[r2SCAN] TiMnNi2Pt2Al2 in P-4m2: average QTAIM atomic volume of Ti = 9.0 Å^3, average QTAIM atomic volume of Mn = 10.5 Å^3, average QTAIM atomic volume of Ni = 14.4 Å^3, average QTAIM atomic volume of Pt = 24.4 Å^3, average QTAIM atomic volume of Al = 6.3 Å^3
[r2SCAN] AlMnY in Pnma: average QTAIM atomic volume of Y = 17.1 Å^3, average QTAIM atomic volume of Mn = 22.7 Å^3, average QTAIM atomic volume of Al = 24.3 Å^3
[r2SCAN+rVV10] cubic rubidium selenide: average QTAIM atomic volume of Rb = 31.7 Å^3, average QTAIM atomic volume of Se = 53.4 Å^3
[r2SCAN+rVV10] IrSr₂Si in R3m: average QTAIM atomic volume of Sr = 35.5 Å^3, average QTAIM atomic volume of Ir = 34.3 Å^3, average QTAIM atomic volume of Si = 18.7 Å^3